The reaction O-H* + MnCp2 → O-Mn(C5H5)* + CpH (first ligand exchange) on OH-terminated α-cristobalite SiO$_2$(101), 4.9 single SiOH/nm² (1.63 nm² cell) was studied in r2SCAN+rVV10 (remark: not checked against measurements), where its adsorption energy of the reactant before it reacts (negative values mean binding) equals -1.10 eV, its reaction energy after desorption of the gaseous product, relative to the separated reactants equals -0.36 eV, its energy of the separated products relative to the separated reactants, at the best site found equals -0.57 eV, its reaction energy from separated reactants to adsorbed products, before desorption equals -1.04 eV and its desorption energy of the gas-phase product equals 0.68 eV.